Q: What does r2SCAN+rVV10 give for the (001) surface of BaIn2BiSb [Pnma]?
A: The surface formation energy is 0.56 J m⁻².